Calculated properties

When hexagonal 2H-WSe2 (P63/mmc) with Se sites 1% occupied by O (3.2×10²⁰ dopants/cm³) (bulk layered host at its undoped r2SCAN+rVV10 lattice constants, regularly spaced neutral dopants, without spin-orbit effects) is calculated with r2SCAN on r2SCAN+rVV10 geometries (remark: not checked against measurements), the ratio of free-carrier concentration in the host bands to dopant concentration is 0.00.
When R3m InGaZnO4 with 11.1% of the In atoms replaced by Y (1.4×10²¹ cm⁻³) (Ga/Zn layer-ordered crystal, periodic neutral dopants, pristine r2SCAN cell, no SOC) is calculated with r2SCAN (remark: not checked against measurements), the ratio of free-carrier concentration in the host bands to dopant concentration is 0.00.
When crystalline Si3Ge (P-4m2) with 3.8×10²⁰ cm⁻³ of N impurities at 1.04% Si-site occupancy (ordered alloy, supercell with periodic neutral dopants, site neighbouring 4 Si, lattice constants from r2SCAN for the undoped host, m site, no spin-orbit) is calculated with TASK on r2SCAN geometries (remark: not checked against measurements; another form is close in energy, and other methods may prefer it; one dopant per cell can't show mixed charge states), the ratio of free-carrier concentration in the host bands to dopant concentration is 0.00.
When hexagonal SiC (4H, P6₃mc) with 1.3×10²¹ V atoms/cm³ occupying 2.78% of the Si positions (ordered array of neutral impurities on quasi-cubic (k) sites, 4 nearest-neighbor C, pure host's r2SCAN lattice, local symmetry C1h, spin-orbit coupling neglected) is calculated with HSE06 on r2SCAN geometries (remark: not checked against measurements; another form is close in energy, and other methods may prefer it; one dopant per cell can't show mixed charge states), the ratio of free-carrier concentration in the host bands to dopant concentration is 0.00.
We ran TASK on r2SCAN geometries on GaAs (F-43m) with Y replacing 3.12% of the Ga atoms (6.9×10²⁰ cm⁻³) (neutral dopants on a regular lattice, r2SCAN cell of the dopant-free crystal, SOC off) (remark: not checked against measurements) and found that its ratio of free-carrier concentration in the host bands to dopant concentration is 0.00.
We ran TASK on r2SCAN geometries on As-doped InP (F-43m, 6.25% of P sites substituted, 1.2×10²¹ cm⁻³) (neutral dopants in a periodic supercell, lattice constants fixed at the undoped r2SCAN+rVV10 values, without SOC) (remark: not checked against measurements) and found that its ratio of free-carrier concentration in the host bands to dopant concentration is 0.00.
We ran TASK on r2SCAN geometries on rhombohedral (R3m) InGaZnO4 in which 6.25% of the Ga is replaced by Sc ([Sc] = 7.7×10²⁰ cm⁻³) (Ga/Zn layer-ordered crystal, periodic neutral dopants, pristine r2SCAN cell, no SOC) (remark: not checked against measurements) and found that its ratio of free-carrier concentration in the host bands to dopant concentration is 0.00.
We ran LAK on r2SCAN geometries on crystalline Si3Ge (P-4m2) with 7.5×10²⁰ cm⁻³ of Ti impurities at 2.08% Si-site occupancy (ordered alloy, periodic array of neutral dopants, site beside 2 Si and 2 Ge, at the undoped r2SCAN lattice, no spin-orbit coupling) (remark: not checked against measurements) and found that its ratio of free-carrier concentration in the host bands to dopant concentration is 0.00.
When ZnO (P63mc) with S on 1.39% of the O sites (5.9×10²⁰ cm⁻³) (periodic array of neutral dopants, at the undoped r2SCAN lattice, no spin-orbit coupling) is calculated with r2SCAN (remark: not checked against measurements), the ratio of free-carrier concentration in the host bands to dopant concentration is 0.00.
We ran r2SCAN on GaP (F-43m) with Tl replacing 3.12% of the Ga atoms (7.7×10²⁰ cm⁻³) (neutral dopants on a regular lattice, r2SCAN cell of the dopant-free crystal, SOC off) (remark: not checked against measurements) and found that its ratio of free-carrier concentration in the host bands to dopant concentration is 0.00.
When rutile GeO2 (P42/mnm) doped with Nb on 6.25% of the Ge sites (2.2×10²¹ cm⁻³) (neutral dopants on a regular lattice, r2SCAN cell of the dopant-free crystal, SOC off) is calculated with LAK on r2SCAN geometries (remark: not checked against measurements; one dopant per cell can't show mixed charge states), the ratio of free-carrier concentration in the host bands to dopant concentration is 0.00.